- Ti-site Sb in amorphous TiB2, sample mean, one value per site: r2SCAN (remark: a learned potential made the glass) atoms-in-molecules (AIM) charge on Sb 0.29 e, atoms-in-molecules (AIM) volume of Sb 18.2 Å3, magnetic moment per Sb atom 0 μB, dNN of Sb 2.37 Å
- TaTiN2 in I4_1/amd, No. 141, Sb(Ti) center, chemically ordered alloy: r2SCAN partial charge on antimony from Bader analysis 2.16 e, μ(Sb) 0 μB, trace of the relaxation volume tensor 9.8 Å3, minimum Sb-N distance 2.16 Å
- zinc-blende GaSb in F-43m, No. 216, Cu(Ga) center, charge state -2: r2SCAN q_Bader(Sb) averaged over 4 atoms 2.5 Å from the defect center -0.23 e, q_Bader(Ga) averaged over 12 atoms 4.3 Å from the defect center 0.30 e
- TaB2 in P6/mmm, No. 191, Sb(B) center: r2SCAN partial charge on antimony from Bader analysis -0.58 e, μ(Sb) 0 μB, trace of the relaxation volume tensor 23.1 Å3, minimum Sb-B distance 2.10 Å, minimum Sb-Ta distance 2.67 Å
- AlSb in F-43m, Sb on Al's site at the intrinsic stacking fault on (111), charge 0: r2SCAN (VASP) Bader charge of Sb at the site nearest the fault plane 0.2 e, shortest antimony–antimony interatomic distance for the site closest to the fault 2.954 Å, off-site shift Δr(Sb) at the site closest to the fault 0.04 Å, Q_Bader(Sb), far from the fault 0.2 e, nearest-neighbor Sb–Sb distance far from the fault 2.949 Å, off-center displacement of Sb far from the fault 0.01 Å